Simulation summary

Task: estimate the transition-state theory on r2SCAN+rVV10 result for (cyclopentadienyl)tris(dimethylamido)hafnium adsorbed on a full inhibitor layer of pivalic acid (bound by tBuCOOH + NH2* → C5H9O2* + NH3; 3.4 per nm²) on NH2/NH-terminated amorphous Si3N4 (4.3 NH2/nm², 4.3 NH/nm²) (1.16 nm² cell, gas at 10 Pa) (remark: not checked against measurements; one patch of a glass that a learned potential made; the slab has a lower form; with estimated vibrations).
Answer: log10 θeq of the intact molecule at 250 °C, neglecting reactions -8.9

Q: What does transition-state theory on HSE06-D3(BJ)//r2SCAN+rVV10 give for tetrakis(dimethylamido)zirconium adsorbed on methyl-terminated amorphous SiO2 with residual OH (2.8 Si-CH3 and 1.4 OH per nm²), a model of SiOCH (1.45 nm² cell, gas at 10 Pa) (remark: not checked against measurements; one patch of a glass that a learned potential made; the slab may have a lower form)?
A: The log10 θeq of the intact molecule at 250 °C, neglecting reactions is -7.4.

Task: estimate the transition-state theory on r2SCAN+rVV10 result for dichlorobis(cyclopentadienyl)hafnium adsorbed on a full inhibitor layer of (dimethylamino)trimethylsilane (bound by SiMe3(NMe2) → SiC5H14N* + ½ H2; 2.0 per nm²), less one molecule per cell, on bare W(110) (1.48 nm² cell, gas at 10 Pa) (remark: not checked against measurements; with estimated vibrations).
Answer: log10 θeq of the intact molecule at 250 °C, neglecting reactions 0.0

Task: estimate the transition-state theory on optB88-vdW//r2SCAN+rVV10 result for tetrakis(dimethylamido)hafnium adsorbed on a full inhibitor layer of iodoethane (bound by EtI → C2H4* + I* + ½ H2; 2.5 per nm²) on Ru (0001), bare (1.57 nm² cell, gas at 10 Pa) (remark: not checked against measurements; with estimated vibrations).
Answer: log10 θeq of the intact molecule at 250 °C, neglecting reactions -5.7

Q: What does transition-state theory on optB88-vdW//r2SCAN+rVV10 give for MoO2Br2 adsorbed on bare TiN(100) (1.16 nm² cell, gas at 10 Pa) (remark: not checked against measurements)?
A: The log10 θeq of the intact molecule at 250 °C, neglecting reactions is 0.0.

Task: estimate the transition-state theory on optB88-vdW//r2SCAN+rVV10 result for tetrakis(dimethylamido)zirconium adsorbed on amorphous HfO2 with 6.7 OH per 100 Å² of surface (1.19 nm² cell, gas at 10 Pa) (remark: not checked against measurements; one patch of a glass that a learned potential made).
Answer: log10 θeq of the intact molecule at 250 °C, neglecting reactions -5.5

Q: What does transition-state theory on optB88-vdW//r2SCAN+rVV10 give for GeCl4 adsorbed on amorphous Al2O3 with 7.2 OH per 100 Å² of surface (1.11 nm² cell, gas at 10 Pa) (remark: not checked against measurements; includes a surface proton's move; one patch of a glass that a learned potential made; the slab has a lower form)?
A: The log10 θeq of the intact molecule at 250 °C, neglecting reactions is -5.3.

Task: estimate the transition-state theory on r2SCAN+rVV10 result for RuO4 adsorbed on a full inhibitor layer of methanesulfonic acid (bound by MeSO3H → CH3SO3* + ½ H2; 5.4 per nm²), less one molecule per cell, on Cu (111), bare (1.48 nm² cell, gas at 10 Pa) (remark: not checked against measurements; the inhibitors move aside, over an unknown barrier; the reference layer relaxed to a lower form; with estimated vibrations).
Answer: log10 θeq of the intact molecule at 250 °C, neglecting reactions 0.0